1. the aqueous cleavage of the Al-O bond of Al(OH)2(H2O)-OSi(OH)3 (a cluster model of a silicate of Al) by H3PO4, 3 further explicit waters, etchant at 1 mol/L, a path on which the metal first binds the new group: PBE0-D3(BJ)/SMD//B3LYP-D4 (remark: this method missed its lab check; includes the metal's uptake of water; the metal may hold too few waters; forms with a further bridge, which can be much lower, were left out) Gibbs energy of the third intermediate relative to the separated reactants (with the bond whole and a new group other than water on the metal, 25 °C) -20.8 kJ/mol, Gibbs energy of the fourth transition state relative to the separated reactants (Al-O breaks, 25 °C) -13.5 kJ/mol, Gibbs energy of the product complex relative to the separated reactants (25 °C) -36.9 kJ/mol
2. Si(001)-(2×1) with all other surface sites capped by H, reaction Si2H5* → SiH* + SiH4(g) (elimination from an adsorbed fragment; the group's SiH3 leaves with one of its own H atoms) at the two atoms of one dimer (Si-Si2H5 and Si-H), in-plane supercell area 2.36 nm²: ωB97M-V//r²SCAN+rVV10 (remark: not checked against measurements) reaction energy (to the separated products) 2.01 eV, reaction energy (to the adsorbed products, before desorption) 1.70 eV, desorption energy of the gaseous product 0.31 eV
3. gas-phase reaction Hf(CH3O)(MeCp)2(CH3) + Si(NH2)4 → Hf(NHSi(NH2)3)(MeCp)2(CH3) + CH3OH, second reactant: a molecular model of an amino group; surface modeled: silicon nitride: PBE0-D3(BJ)//ωB97X-D3(BJ) (remark: not checked against measurements) reaction enthalpy at 298 K 52.2 kJ/mol
4. a free-standing (0001) film of 4 cation layers cut from hexagonal (P-3m1) La2O3, indexed on a 3.9 × 3.9 × 6.1 Å cell, 2×2 cell, with 3 H2O taken up on each face per 53 Å² cell: r²SCAN+rVV10 (remark: this method missed its lab check; the film left that phase as it relaxed, and what it became depends on the search; the phase may yet survive in DFT) energy change from the bare film (per H2O taken up, negative if favorable) -1.570 eV
5. slab of Si0.5Ge0.5(100) with OH and H bonded to the Si and Ge atoms of each dimer, respectively, on alternating sides of the row, etch step (*Ge)(*GeH)(*Si)Si(OH) + H2O(g) → (*Ge)(*Si)Si(OH)2 + *GeH2 (H2O breaking the Si-Ge dimer bond), Si site with initial bond lengths Si–O 1.66 Å, Si–Si 2.36 Å, Si–Ge 2.40 and 2.46 Å, cleavage of the 2.46 Å bond, 1.22 nm² surface cell: HSE06-D3(BJ)//r²SCAN+rVV10 (remark: not checked against measurements; one random arrangement of the alloy) adsorption energy before reaction (negative if bound) -0.62 eV, reaction energy (from the separated reactants to the product) -0.90 eV, reaction energy (from the separated reactants to the product, at the best site found) -0.96 eV
6. the aqueous cleavage of the Si-N bond of Si(NHSiH3)(OSiH3)(OH)-NHSiH3 (a cluster model of silicon oxynitride) by HF2⁻, 3 further explicit waters, etchant at 1 mol/L, associative path: LC-ωPBE-D3(BJ)/SMD//B3LYP-D4 (remark: this method missed its lab check; the change with temperature is unreliable; ωB97M-V's Si-N barriers are far below those from measured etch rates) log10 of the Eyring rate per bond in s⁻¹ (80 °C, 1 mol/L of etchant) 3.7
7. hexagonal Ti (P63/mmc), Sc_Ti at the prismatic ⟨a⟩ edge dislocation, b = 1/3⟨11-20⟩, ξ ∥ [0001], gliding on (1-100), periodic images of the defect 9.2 Å apart along the line: GGA-PBEsol (remark: the same calculation in r2SCAN missed its lab check in other metals) binding energy to the dislocation (positive if they attract) 0.35 eV
8. S_Si substitutional defect at the (114) symmetric [1-10]-tilt grain boundary in C11b WSi2, replacing Si at the most compressed boundary site, coverage of one solute atom per 0.82 nm²: r²SCAN (remark: not checked against measurements) segregation energy from a substitutional site in bulk WSi2 (negative if bound) -0.57 eV
9. C (Fd-3m), Cl on C's site, charge -1, 2 unpaired electrons, no free-carrier scattering: PBEsol (partly with r²SCAN force constants) + T-matrix and Boltzmann transport (remark: the same calculation in r2SCAN missed its lab check on dopants that give free carriers; leaves out scattering by the defect's spin or reorientation; rough, as it's largely extrapolated to long waves; from a small supercell, whose images affect the defect strongly; the force constants are rough) lattice thermal conductivity at 300 K (1e21 defects/cm³) 188 W/(m K)
10. a free-standing (111) film of 5 cation layers cut from monoclinic (P21/c) HfO2, bare: r²SCAN+rVV10 (remark: not checked against measurements) surface energy (mean of both faces) 1.7 J/m², energy relative to the bulk monoclinic (P21/c) phase 524.6 meV per cation, magnitude of the difference between its faces' vacuum levels 0.00 eV
11. gaseous Ru(O2CH)3, name: tris(formato)ruthenium: ωB97X-D3(BJ) Hirshfeld charge on the Ru atom 0.64 e, Hirshfeld charge on each formato ligand -0.21 e, Hirshfeld spin population on the Ru atom 0.92, Hirshfeld spin population on each formato ligand 0.03
12. hexagonal WC (P-6m2), substitutional cobalt on the carbon site (Co_C), chemical potentials bounded by the elemental phases or spontaneous vacancy formation, competing compounds not considered: r²SCAN (remark: not checked against measurements) solution energy (W-rich, Co from bulk Co) 5.60 eV, solution energy (C-rich, Co from bulk Co) 6.06 eV